Relaxed structures from a DFT study of F at the Σ5 (001) twist grain boundary in fcc Cu

They can include metastable forms and reference structures, such as a clean host or a free molecule. Learned potentials proposed many of the starting structures, and made any amorphous part.

A periodic cell (Cu150F), relaxed in r2SCAN with the first 20 atoms held:
151
Lattice="5.6536 5.6536 0 -5.6536 5.6536 0 -2.8221 -0.5261 27.4167" pbc="T T T"
Cu 0.778 2.521 0.184
Cu -0.217 4.824 0.183
Cu -3.695 6.005 0.18
Cu 1.959 6.004 0.18
Cu -1.391 6.999 0.187
Cu 4.263 6.999 0.187
Cu 0.778 8.175 0.184
Cu -0.217 10.479 0.183
Cu -1.39 2.632 25.441
Cu -3.695 3.625 25.447
Cu -5.87 4.803 25.442
Cu -0.216 4.804 25.442
Cu -4.876 7.107 25.445
Cu 0.778 7.106 25.445
Cu -1.39 8.286 25.441
Cu -3.695 9.279 25.447
Cu -2.543 0.307 25.665
Cu -2.543 5.96 25.665
Cu -5.37 3.142 27.379
Cu 0.284 3.142 27.379
Cu -0.874 3.116 1.917
Cu -4.216 4.228 1.912
Cu 1.437 4.226 1.913
Cu -1.99 5.341 1.914
Cu 3.663 5.342 1.914
Cu -3.103 7.653 1.915
Cu 2.552 7.653 1.916
Cu -0.876 8.769 1.915
Cu 0.282 0.844 1.978
Cu 0.283 6.496 1.977
Cu -1.424 1.41 3.713
Cu 0.845 2.546 3.715
Cu -2.546 3.67 3.724
Cu 3.104 3.667 3.721
Cu -0.285 4.791 3.714
Cu -3.668 5.93 3.713
Cu 1.984 5.929 3.712
Cu -1.424 7.06 3.711
Cu 0.846 8.2 3.709
Cu -0.285 10.445 3.708
Cu 0.278 0.839 5.489
Cu -0.854 3.102 5.506
Cu -4.245 4.234 5.497
Cu 1.409 4.233 5.502
Cu -1.98 5.363 5.504
Cu 3.674 5.36 5.493
Cu 0.28 6.495 5.488
Cu -3.113 7.623 5.504
Cu 2.538 7.625 5.498
Cu -0.852 8.754 5.493
Cu -1.419 1.391 7.275
Cu 0.84 2.527 7.282
Cu -2.559 3.669 7.286
Cu -0.281 4.802 7.287
Cu -3.692 5.925 7.283
Cu 1.978 5.925 7.275
Cu -1.409 7.064 7.28
Cu 0.841 8.194 7.281
Cu -2.54 9.32 7.282
Cu -0.29 10.446 7.281
Cu -0.871 3.091 9.039
Cu -1.972 5.381 9.045
Cu -3.116 7.621 9.049
Cu 2.534 7.611 9.048
Cu -4.274 4.234 9.093
Cu 1.42 4.234 9.056
Cu 3.673 5.346 9.09
Cu -5.402 6.466 9.094
Cu 0.308 6.503 9.076
Cu -0.843 8.753 9.088
Cu -1.496 1.436 10.849
Cu 0.776 2.548 10.79
Cu -2.561 3.687 10.833
Cu -0.287 4.801 10.783
Cu -3.613 5.936 10.783
Cu -2.592 9.236 10.846
Cu 2.043 5.872 10.931
Cu -1.36 7.096 10.888
Cu 0.932 8.161 10.874
Cu -6.031 4.771 10.982
F -4.551 6.848 12.547
Cu -0.966 3.227 12.601
Cu 1.26 4.146 12.609
Cu -4.145 4.38 12.623
Cu -1.906 5.406 12.614
Cu 0.33 6.341 12.623
Cu -3.155 1.989 12.859
Cu -2.733 7.78 12.934
Cu -0.354 8.595 12.853
Cu -2.096 10.196 12.987
Cu -0.862 0.856 13.117
Cu -0.278 4.82 14.599
Cu -5.887 4.763 14.729
Cu -1.428 2.558 14.839
Cu -3.623 3.681 14.817
Cu 2.009 3.709 14.835
Cu -2.557 5.966 14.832
Cu 3.049 6.023 14.806
Cu -4.778 7.123 14.827
Cu 0.828 7.168 14.803
Cu -1.45 8.214 14.923
Cu -0.83 0.861 16.555
Cu -3.115 2.008 16.614
Cu 0.278 3.162 16.555
Cu -1.955 4.271 16.572
Cu -4.242 5.385 16.57
Cu 1.387 5.409 16.552
Cu -0.836 6.502 16.576
Cu -3.13 7.654 16.619
Cu 0.288 8.799 16.606
Cu -1.976 9.954 16.593
Cu -2.543 0.312 18.359
Cu -1.403 2.569 18.357
Cu -3.669 3.706 18.369
Cu 1.97 3.712 18.359
Cu -5.932 4.839 18.369
Cu -0.28 4.829 18.367
Cu -2.542 5.957 18.365
Cu -4.815 7.095 18.366
Cu 0.843 7.089 18.372
Cu -1.415 8.225 18.356
Cu -0.85 0.875 20.146
Cu -3.109 2.004 20.138
Cu -5.372 3.135 20.149
Cu -1.974 4.263 20.143
Cu -4.239 5.397 20.143
Cu 1.415 5.395 20.144
Cu -0.85 6.529 20.143
Cu -3.112 7.66 20.134
Cu -1.977 9.919 20.138
Cu 0.283 3.135 20.154
Cu -2.545 0.306 21.914
Cu -1.421 2.567 21.926
Cu -3.666 3.698 21.922
Cu -5.936 4.837 21.924
Cu -0.282 4.838 21.926
Cu -2.545 5.961 21.914
Cu -4.805 7.083 21.925
Cu 0.85 7.083 21.925
Cu -1.422 8.221 21.923
Cu -3.666 9.352 21.924
Cu -3.1 1.976 23.717
Cu -5.369 3.131 23.653
Cu 0.285 3.132 23.655
Cu -1.99 4.287 23.716
Cu -4.214 5.401 23.719
Cu 1.44 5.402 23.719
Cu -6.527 6.514 23.717
Cu -0.873 6.514 23.715
Cu -3.1 7.629 23.717
Cu -1.988 9.941 23.716

A periodic cell (Cu149F), relaxed in r2SCAN with the first 20 atoms held:
150
Lattice="5.6536 5.6536 0 -5.6536 5.6536 0 -2.8221 -0.5261 27.4167" pbc="T T T"
Cu 0.778 2.521 0.184
Cu -0.217 4.824 0.183
Cu -3.695 6.005 0.18
Cu 1.959 6.004 0.18
Cu -1.391 6.999 0.187
Cu 4.263 6.999 0.187
Cu 0.778 8.175 0.184
Cu -0.217 10.479 0.183
Cu -1.39 2.632 25.441
Cu -3.695 3.625 25.447
Cu -5.87 4.803 25.442
Cu -0.216 4.804 25.442
Cu -4.876 7.107 25.445
Cu 0.778 7.106 25.445
Cu -1.39 8.286 25.441
Cu -3.695 9.279 25.447
Cu -2.543 0.307 25.665
Cu -2.543 5.96 25.665
Cu -5.37 3.142 27.379
Cu 0.284 3.142 27.379
Cu -0.883 3.116 1.921
Cu -4.226 4.228 1.921
Cu 1.428 4.229 1.921
Cu -1.998 5.343 1.92
Cu 3.655 5.344 1.92
Cu -3.111 7.654 1.922
Cu 2.543 7.653 1.924
Cu -0.883 8.771 1.921
Cu 0.274 0.846 1.985
Cu 0.274 6.498 1.984
Cu -1.44 1.409 3.726
Cu 0.83 2.549 3.726
Cu -2.563 3.672 3.734
Cu 3.09 3.672 3.735
Cu -0.302 4.793 3.725
Cu -3.686 5.932 3.726
Cu 1.968 5.931 3.727
Cu -1.44 7.064 3.724
Cu 0.828 8.203 3.726
Cu -0.303 10.448 3.726
Cu 0.254 0.844 5.511
Cu -0.875 3.103 5.519
Cu -4.268 4.237 5.519
Cu 1.385 4.239 5.522
Cu -2.004 5.366 5.519
Cu 3.649 5.365 5.522
Cu 0.254 6.497 5.507
Cu -3.139 7.629 5.519
Cu 2.514 7.629 5.518
Cu -0.878 8.759 5.521
Cu -1.45 1.406 7.306
Cu 0.811 2.541 7.31
Cu -2.579 3.669 7.307
Cu -0.321 4.8 7.312
Cu -3.713 5.931 7.305
Cu 1.937 5.935 7.306
Cu -1.449 7.058 7.304
Cu 0.808 8.193 7.304
Cu -2.583 9.323 7.314
Cu -0.315 10.454 7.314
Cu -0.895 3.1 9.106
Cu -4.274 4.232 9.104
Cu 1.362 4.241 9.105
Cu -2.034 5.365 9.101
Cu 3.622 5.369 9.092
Cu -5.411 6.501 9.096
Cu 0.232 6.499 9.1
Cu -3.151 7.618 9.093
Cu 2.498 7.633 9.092
Cu -0.892 8.747 9.098
Cu -5.992 4.803 10.835
Cu -1.491 1.412 10.9
Cu 0.813 2.521 10.883
Cu -2.601 3.649 10.928
Cu -0.359 4.818 10.871
Cu -3.711 5.935 10.931
Cu 1.94 5.963 10.898
Cu -1.498 7.057 10.925
Cu 0.813 8.17 10.893
Cu -2.605 9.313 10.877
Cu -0.796 3.104 12.64
Cu -4.356 4.237 12.624
Cu 1.327 4.328 12.632
Cu -0.865 8.777 12.63
Cu 3.626 5.284 12.651
Cu -5.51 6.454 12.65
Cu 0.181 6.494 12.655
Cu -3.23 7.763 12.749
Cu -2.014 5.205 12.759
Cu -3.115 1.983 12.872
F -2.675 6.386 14.26
Cu -5.925 4.795 14.58
Cu -0.195 4.798 14.61
Cu -1.397 2.526 14.824
Cu -3.571 3.687 14.789
Cu 2.101 3.712 14.784
Cu 3.099 6.008 14.822
Cu -4.774 7.14 14.81
Cu 0.899 7.141 14.806
Cu -1.393 8.134 14.842
Cu -0.792 0.836 16.54
Cu 0.32 3.16 16.531
Cu -1.919 4.284 16.54
Cu -4.215 5.38 16.526
Cu 1.426 5.398 16.545
Cu 0.311 8.814 16.528
Cu -1.93 9.917 16.542
Cu -3.071 2.022 16.599
Cu -0.794 6.495 16.566
Cu -3.087 7.662 16.619
Cu -2.51 0.303 18.33
Cu -1.369 2.566 18.34
Cu -3.647 3.712 18.333
Cu 2.001 3.711 18.347
Cu -5.908 4.822 18.35
Cu -0.254 4.827 18.348
Cu -2.518 5.952 18.327
Cu -4.784 7.085 18.334
Cu 0.881 7.102 18.347
Cu -1.374 8.219 18.334
Cu -0.825 0.87 20.124
Cu -3.083 2.006 20.116
Cu -5.346 3.134 20.135
Cu 0.307 3.131 20.134
Cu -1.957 4.263 20.125
Cu -4.218 5.395 20.127
Cu 1.437 5.398 20.123
Cu -0.828 6.526 20.124
Cu -3.088 7.653 20.117
Cu -1.956 9.913 20.122
Cu -2.529 0.305 21.899
Cu -1.405 2.565 21.913
Cu -3.651 3.697 21.912
Cu -5.922 4.835 21.915
Cu -0.267 4.835 21.912
Cu -2.53 5.959 21.901
Cu -4.789 7.082 21.912
Cu 0.866 7.082 21.912
Cu -1.406 8.219 21.911
Cu -3.651 9.352 21.912
Cu -5.361 3.13 23.648
Cu 0.292 3.13 23.648
Cu -3.092 1.975 23.71
Cu -1.981 4.286 23.709
Cu -4.207 5.401 23.712
Cu 1.447 5.402 23.712
Cu -6.518 6.513 23.708
Cu -0.864 6.514 23.707
Cu -3.093 7.629 23.709
Cu -1.981 9.94 23.71

A periodic cell (Cu150F), relaxed in r2SCAN with the first 20 atoms held:
151
Lattice="5.6536 5.6536 0 -5.6536 5.6536 0 -2.8221 -0.5261 27.4167" pbc="T T T"
Cu 0.778 2.521 0.184
Cu -0.217 4.824 0.183
Cu -3.695 6.005 0.18
Cu 1.959 6.004 0.18
Cu -1.391 6.999 0.187
Cu 4.263 6.999 0.187
Cu 0.778 8.175 0.184
Cu -0.217 10.479 0.183
Cu -1.39 2.632 25.441
Cu -3.695 3.625 25.447
Cu -5.87 4.803 25.442
Cu -0.216 4.804 25.442
Cu -4.876 7.107 25.445
Cu 0.778 7.106 25.445
Cu -1.39 8.286 25.441
Cu -3.695 9.279 25.447
Cu -2.543 0.307 25.665
Cu -2.543 5.96 25.665
Cu -5.37 3.142 27.379
Cu 0.284 3.142 27.379
Cu -0.879 3.118 1.914
Cu -4.22 4.23 1.913
Cu 1.434 4.23 1.914
Cu -1.994 5.344 1.914
Cu 3.66 5.345 1.914
Cu -3.105 7.656 1.915
Cu 2.548 7.656 1.916
Cu -0.879 8.772 1.914
Cu 0.279 0.847 1.978
Cu 0.279 6.5 1.978
Cu -1.431 1.413 3.712
Cu 0.839 2.553 3.711
Cu -2.554 3.675 3.724
Cu 3.1 3.674 3.723
Cu -0.293 4.797 3.711
Cu -3.676 5.935 3.712
Cu 1.977 5.935 3.712
Cu -1.431 7.067 3.712
Cu 0.838 8.207 3.712
Cu -0.293 10.45 3.711
Cu 0.268 0.848 5.488
Cu -0.861 3.108 5.497
Cu -4.255 4.243 5.501
Cu 1.4 4.243 5.499
Cu -1.991 5.371 5.502
Cu 3.663 5.37 5.499
Cu 0.267 6.502 5.489
Cu -3.124 7.633 5.499
Cu 2.528 7.632 5.497
Cu -0.862 8.763 5.501
Cu -1.431 1.413 7.278
Cu 0.829 2.546 7.276
Cu -2.559 3.672 7.28
Cu -0.299 4.806 7.284
Cu -3.696 5.938 7.278
Cu 1.96 5.938 7.277
Cu -1.431 7.069 7.283
Cu 0.83 8.199 7.279
Cu -2.563 9.33 7.285
Cu -0.302 10.463 7.288
Cu -0.866 3.101 9.071
Cu -4.256 4.241 9.062
Cu 1.388 4.242 9.068
Cu -2.006 5.366 9.059
Cu 3.642 5.381 9.069
Cu -5.393 6.512 9.064
Cu 0.267 6.507 9.058
Cu -3.137 7.631 9.06
Cu 2.525 7.632 9.062
Cu -0.869 8.768 9.072
Cu -5.955 4.827 10.813
Cu -0.309 4.813 10.819
Cu -1.446 7.065 10.828
Cu -2.602 9.329 10.839
Cu -1.464 1.421 10.879
Cu 0.84 2.53 10.878
Cu -2.572 3.654 10.859
Cu -3.686 5.94 10.864
Cu 1.942 5.964 10.883
Cu 0.851 8.188 10.857
Cu -0.862 8.804 12.514
Cu -0.861 3.126 12.598
Cu -4.268 4.254 12.602
Cu 1.327 4.303 12.628
Cu -1.985 5.322 12.621
Cu 3.641 5.342 12.604
Cu -5.426 6.476 12.608
Cu 0.182 6.526 12.637
Cu -3.064 7.588 12.709
Cu -3.123 1.977 12.84
Cu 0.837 2.562 14.32
Cu -6.091 4.439 14.505
Cu -2.858 9.457 14.456
Cu -0.289 4.856 14.58
Cu -1.247 7.725 14.593
Cu -1.532 2.671 14.838
Cu -3.709 3.616 14.825
Cu -2.673 5.853 14.819
Cu 3.2 6.099 14.831
Cu 1.006 7.033 14.817
F -5.146 6.249 14.869
Cu 1.475 5.319 16.508
Cu -3.078 7.734 16.458
Cu -0.85 0.929 16.642
Cu 0.262 3.201 16.587
Cu -1.989 4.27 16.603
Cu -0.809 6.432 16.564
Cu 0.255 8.725 16.551
Cu -1.89 9.95 16.592
Cu -3.107 1.997 16.653
Cu -4.24 5.326 16.651
Cu 2.001 3.688 18.343
Cu -2.537 5.982 18.337
Cu -4.773 7.112 18.338
Cu -1.403 8.206 18.345
Cu -1.395 2.582 18.391
Cu -3.685 3.682 18.387
Cu -5.925 4.824 18.382
Cu -0.26 4.828 18.384
Cu 3.115 5.942 18.373
Cu 0.846 7.058 18.359
Cu -0.833 0.872 20.143
Cu -3.108 1.993 20.137
Cu -1.973 4.269 20.139
Cu -4.23 5.4 20.14
Cu 1.427 5.383 20.149
Cu -0.846 6.524 20.144
Cu -3.099 7.655 20.143
Cu -1.969 9.905 20.143
Cu -5.371 3.121 20.155
Cu 0.302 3.13 20.16
Cu -2.536 0.302 21.913
Cu -1.417 2.565 21.919
Cu -3.662 3.694 21.92
Cu -5.929 4.832 21.921
Cu -0.277 4.834 21.925
Cu -2.54 5.957 21.917
Cu -4.798 7.08 21.927
Cu 0.854 7.077 21.925
Cu -1.416 8.216 21.932
Cu -3.658 9.348 21.932
Cu -3.097 1.974 23.715
Cu -5.365 3.13 23.654
Cu 0.285 3.129 23.654
Cu -1.987 4.284 23.714
Cu -4.212 5.398 23.718
Cu 1.443 5.401 23.72
Cu -6.523 6.512 23.713
Cu -0.87 6.511 23.717
Cu -3.098 7.626 23.72
Cu -1.984 9.941 23.717

A periodic cell (Cu150F), relaxed in r2SCAN with the first 20 atoms held:
151
Lattice="5.6536 5.6536 0 -5.6536 5.6536 0 -2.8221 -0.5261 27.4167" pbc="T T T"
Cu 0.778 2.521 0.184
Cu -0.217 4.824 0.183
Cu -3.695 6.005 0.18
Cu 1.959 6.004 0.18
Cu -1.391 6.999 0.187
Cu 4.263 6.999 0.187
Cu 0.778 8.175 0.184
Cu -0.217 10.479 0.183
Cu -1.39 2.632 25.441
Cu -3.695 3.625 25.447
Cu -5.87 4.803 25.442
Cu -0.216 4.804 25.442
Cu -4.876 7.107 25.445
Cu 0.778 7.106 25.445
Cu -1.39 8.286 25.441
Cu -3.695 9.279 25.447
Cu -2.543 0.307 25.665
Cu -2.543 5.96 25.665
Cu -5.37 3.142 27.379
Cu 0.284 3.142 27.379
Cu -0.874 3.116 1.916
Cu -4.217 4.227 1.913
Cu 1.437 4.227 1.913
Cu -1.99 5.342 1.914
Cu 3.664 5.342 1.914
Cu -3.102 7.653 1.915
Cu 2.551 7.653 1.916
Cu -0.875 8.769 1.915
Cu 0.283 0.844 1.978
Cu 0.283 6.497 1.977
Cu -1.423 1.408 3.711
Cu 0.847 2.547 3.713
Cu -2.546 3.669 3.722
Cu 3.107 3.669 3.722
Cu -0.285 4.792 3.712
Cu -3.669 5.93 3.712
Cu 1.984 5.929 3.712
Cu -1.423 7.062 3.712
Cu 0.846 8.2 3.713
Cu -0.286 10.445 3.711
Cu 0.279 0.84 5.489
Cu -0.85 3.101 5.499
Cu -4.243 4.235 5.497
Cu 1.41 4.234 5.503
Cu -1.98 5.362 5.499
Cu 3.674 5.361 5.5
Cu 0.279 6.493 5.49
Cu -3.114 7.625 5.499
Cu 2.54 7.624 5.497
Cu -0.851 8.755 5.501
Cu -1.416 1.402 7.277
Cu 0.843 2.532 7.284
Cu -2.548 3.665 7.28
Cu -0.287 4.795 7.288
Cu -3.681 5.928 7.277
Cu 1.972 5.929 7.28
Cu -1.416 7.055 7.278
Cu 0.847 8.19 7.277
Cu -2.55 9.319 7.285
Cu -0.284 10.451 7.284
Cu -0.861 3.087 9.069
Cu -4.236 4.232 9.071
Cu 1.405 4.229 9.073
Cu -1.991 5.361 9.063
Cu 3.666 5.366 9.056
Cu -5.375 6.487 9.07
Cu 0.28 6.498 9.062
Cu -3.111 7.615 9.061
Cu 2.54 7.625 9.062
Cu -0.844 8.748 9.058
Cu 0.844 2.499 10.842
Cu -5.947 4.792 10.82
Cu -0.308 4.801 10.813
Cu -2.545 9.309 10.826
Cu -1.446 1.391 10.882
Cu -2.553 3.638 10.877
Cu -3.663 5.939 10.881
Cu 1.984 5.952 10.857
Cu -1.418 7.07 10.864
Cu 0.867 8.184 10.86
Cu 1.37 4.242 12.517
Cu -0.822 3.093 12.604
Cu -4.261 4.239 12.6
Cu -1.957 5.33 12.607
Cu 3.645 5.285 12.634
Cu -5.441 6.43 12.633
Cu 0.268 6.492 12.605
Cu -0.803 8.775 12.62
Cu -3.066 7.692 12.706
Cu -3.107 1.982 12.84
Cu -3.698 5.943 14.321
Cu 0.731 2.26 14.448
Cu 0.09 4.675 14.513
Cu 2.471 3.862 14.587
Cu -5.983 4.811 14.581
Cu -1.564 2.657 14.833
Cu -3.788 3.579 14.841
F -1.72 5.638 14.846
Cu 3.161 6.115 14.817
Cu 0.924 7.051 14.824
Cu -1.316 8.08 14.82
Cu -0.777 0.927 16.506
Cu 1.47 5.361 16.548
Cu -3.199 7.679 16.454
Cu 0.24 3.218 16.589
Cu -2.044 4.262 16.64
Cu -4.316 5.365 16.59
Cu 0.269 8.768 16.605
Cu -1.894 9.945 16.564
Cu -3.111 2.002 16.654
Cu -0.783 6.516 16.652
Cu 1.988 3.7 18.342
Cu -2.572 5.989 18.337
Cu -4.806 7.109 18.342
Cu -1.441 8.22 18.339
Cu -2.515 0.299 18.355
Cu -1.402 2.571 18.374
Cu -3.694 3.709 18.392
Cu -5.942 4.842 18.384
Cu -0.283 4.834 18.381
Cu 0.859 7.077 18.387
Cu -0.844 0.88 20.149
Cu -3.106 2 20.137
Cu -5.38 3.131 20.15
Cu -1.982 4.275 20.142
Cu -4.243 5.407 20.149
Cu 1.422 5.388 20.143
Cu -0.86 6.532 20.141
Cu -3.116 7.662 20.143
Cu -1.979 9.912 20.143
Cu 0.289 3.136 20.152
Cu -2.543 0.306 21.915
Cu -1.422 2.571 21.922
Cu -3.669 3.698 21.919
Cu -5.938 4.837 21.925
Cu -0.283 4.839 21.92
Cu -2.547 5.962 21.916
Cu -4.806 7.086 21.93
Cu 0.849 7.082 21.92
Cu -1.423 8.221 21.928
Cu -3.667 9.353 21.93
Cu -3.1 1.977 23.714
Cu -5.369 3.131 23.653
Cu 0.282 3.134 23.655
Cu -1.99 4.288 23.715
Cu -4.215 5.4 23.718
Cu 1.439 5.404 23.718
Cu -6.527 6.515 23.716
Cu -0.872 6.514 23.714
Cu -3.101 7.628 23.719
Cu -1.989 9.942 23.719

A periodic cell (Cu150F), relaxed in r2SCAN with the first 20 atoms held:
151
Lattice="5.6536 5.6536 0 -5.6536 5.6536 0 -2.8221 -0.5261 27.4167" pbc="T T T"
Cu 0.778 2.521 0.184
Cu -0.217 4.824 0.183
Cu -3.695 6.005 0.18
Cu 1.959 6.004 0.18
Cu -1.391 6.999 0.187
Cu 4.263 6.999 0.187
Cu 0.778 8.175 0.184
Cu -0.217 10.479 0.183
Cu -1.39 2.632 25.441
Cu -3.695 3.625 25.447
Cu -5.87 4.803 25.442
Cu -0.216 4.804 25.442
Cu -4.876 7.107 25.445
Cu 0.778 7.106 25.445
Cu -1.39 8.286 25.441
Cu -3.695 9.279 25.447
Cu -2.543 0.307 25.665
Cu -2.543 5.96 25.665
Cu -5.37 3.142 27.379
Cu 0.284 3.142 27.379
Cu -0.877 3.118 1.915
Cu -4.22 4.23 1.914
Cu 1.435 4.23 1.914
Cu -1.992 5.346 1.914
Cu 3.661 5.345 1.915
Cu -3.104 7.656 1.915
Cu 2.549 7.655 1.915
Cu -0.878 8.773 1.915
Cu 0.28 0.846 1.978
Cu 0.28 6.5 1.978
Cu -1.427 1.413 3.713
Cu 0.842 2.551 3.713
Cu -2.552 3.674 3.72
Cu 3.102 3.675 3.725
Cu -0.29 4.797 3.71
Cu -3.675 5.935 3.712
Cu 1.982 5.935 3.713
Cu -1.43 7.069 3.712
Cu 0.841 8.206 3.712
Cu -0.291 10.451 3.714
Cu 0.273 0.847 5.493
Cu -0.857 3.109 5.497
Cu -4.25 4.24 5.5
Cu 1.402 4.244 5.499
Cu -1.987 5.369 5.494
Cu 3.668 5.373 5.506
Cu 0.27 6.501 5.484
Cu -3.123 7.632 5.505
Cu 2.534 7.634 5.5
Cu -0.86 8.763 5.503
Cu -1.421 1.422 7.284
Cu 0.831 2.554 7.284
Cu -2.55 3.677 7.284
Cu -0.298 4.811 7.282
Cu -3.681 5.929 7.281
Cu 1.954 5.941 7.275
Cu -1.426 7.058 7.282
Cu 0.83 8.192 7.276
Cu -2.566 9.332 7.284
Cu -0.291 10.455 7.288
Cu 3.651 5.391 9.039
Cu -5.367 6.489 9.046
Cu -3.127 7.633 9.05
Cu 2.52 7.639 9.048
Cu -0.858 3.136 9.095
Cu -4.245 4.21 9.076
Cu 1.372 4.268 9.093
Cu -1.992 5.36 9.091
Cu 0.254 6.5 9.091
Cu -0.86 8.751 9.057
Cu -1.407 1.428 10.835
Cu 0.845 2.477 10.784
Cu -5.95 4.805 10.781
Cu 1.997 6.013 10.845
Cu -1.511 7.111 10.847
Cu -2.552 9.395 10.792
Cu -2.585 3.588 10.874
Cu -3.653 5.876 10.889
Cu 0.781 8.126 10.93
Cu -0.323 4.896 10.987
Cu -0.704 3.011 12.626
F 1.744 3.431 12.567
Cu -4.415 4.186 12.62
Cu 3.778 5.483 12.601
Cu -5.346 6.422 12.614
Cu -0.952 8.912 12.606
Cu -3.101 2.032 12.861
Cu -2.163 4.859 12.865
Cu -2.98 7.258 12.923
Cu -0.578 6.613 13
Cu 1.404 5.405 13.113
Cu -5.941 4.813 14.598
Cu -0.339 4.769 14.736
Cu -1.43 2.514 14.82
Cu -3.596 3.714 14.807
Cu 2.017 3.664 14.826
Cu 3.108 5.969 14.836
Cu -4.8 7.097 14.828
Cu 0.917 7.147 14.802
Cu -1.401 8.182 14.834
Cu -2.548 5.988 14.92
Cu -0.836 0.842 16.572
Cu -3.1 2 16.614
Cu 0.279 3.126 16.57
Cu -1.964 4.253 16.608
Cu -4.262 5.379 16.575
Cu 1.408 5.372 16.553
Cu -0.806 6.517 16.591
Cu -3.109 7.669 16.618
Cu 0.302 8.807 16.552
Cu -1.944 9.916 16.554
Cu -1.4 2.555 18.369
Cu -3.675 3.696 18.372
Cu 1.986 3.7 18.365
Cu -5.931 4.822 18.367
Cu -0.267 4.819 18.368
Cu 3.115 5.944 18.355
Cu -2.538 5.957 18.354
Cu -4.806 7.084 18.367
Cu 0.858 7.085 18.36
Cu -1.394 8.225 18.358
Cu -0.844 0.865 20.145
Cu -3.105 1.996 20.138
Cu -1.971 4.26 20.138
Cu -4.234 5.389 20.142
Cu 1.42 5.39 20.144
Cu -0.842 6.522 20.137
Cu -3.103 7.652 20.134
Cu -1.971 9.912 20.143
Cu -5.365 3.127 20.154
Cu 0.291 3.127 20.154
Cu -2.541 0.301 21.916
Cu -1.418 2.564 21.923
Cu -3.661 3.694 21.925
Cu -5.931 4.832 21.926
Cu -0.279 4.833 21.924
Cu -2.54 5.956 21.911
Cu -4.799 7.079 21.924
Cu 0.852 7.078 21.925
Cu -1.417 8.215 21.925
Cu -3.662 9.347 21.925
Cu -3.098 1.973 23.717
Cu -5.367 3.128 23.655
Cu 0.286 3.129 23.655
Cu -1.986 4.285 23.717
Cu -4.211 5.4 23.719
Cu 1.441 5.4 23.719
Cu -6.524 6.512 23.715
Cu -0.871 6.511 23.714
Cu -3.099 7.626 23.718
Cu -1.987 9.938 23.716
